* Ca2MgPd2 (Immm, no. 71): DFT (r2SCAN) magnetization M 0.00 μB/atom
* TmZrN2 (R-3m, no. 166): DFT (r2SCAN) (remark: 4f moments left out) magnetization M 0.00 μB/atom